First-principles data

| formula | symmetry | system | method | result |
|---|---|---|---|---|
| Sc2AgCu2 | I4/mmm | - | r2SCAN | atomic volume 17 Å³ per atom |
| triclinic Mn2Cd2SSe3 | P1 | - | r2SCAN | atomic volume 26 Å³ per atom |
| monoclinic BaSiS3 | C2/m | - | HSE06 | calculated direct band gap 4.108 eV; hole effective mass (harmonic mean over directions) 1.563 m_0 |
| orthorhombic LaAuO2 (lanthanum gold oxide) | Pnnm | - | HSE06 | ΔHf -2.1 eV atom⁻¹ |
| rhombohedral TaCu3S3Te | R3m | - | rev-vdW-DF2 | hole effective mass (harmonic mean over directions) 0.636 m_0 |
| B5P2AsSb2 | R3m | R3m order with 25% unlike pairs | r2SCAN | atomic volume 15 Å³ per atom |
| tetragonal HfAc2N2Se2 | I4/mmm | - | mBEEF | atomic volume 21 Å³ per atom |
| orthorhombic Au2GaGe2 (gold gallium germanide) | Cmc2_1 | - | PBEsol | ΔHf 0.0 eV atom⁻¹ |